| Compound | System | Method | Remark | kB T² d ln k_des/dT for molecular desorption at 250 °C [eV] | log10 k_des (k_des in s⁻¹) for desorption of the intact molecule at 150 °C | log10 k_des (k_des in s⁻¹) for desorption of the intact molecule at 250 °C | log10 k_des (k_des in s⁻¹) for desorption of the intact molecule at 350 °C |
|---|---|---|---|---|---|---|---|
| Mo (110), bare | Mo(CO)6 adsorbed on a full inhibitor layer of pivalic acid (bound by tBuCOOH → C5H9O* + O* + ½ H2; 2.6 per nm²), less one molecule per cell,, supercell area of 1.54 nm² | transition-state theory on optB88-vdW//r2SCAN+rVV10 | not checked against measurements; with estimated vibrations | 1.04 | 8.1 | 10.5 | 12.1 |